| Compound | Symmetry | Method | Remark | Highest zone-center phonon [cm⁻¹] |
|---|---|---|---|---|
| ordered GdSe0.5S0.5 | R-3m, No. 166 | SevenNet-l3i5 (machine-learned potential) | without LO-TO splitting | 261 |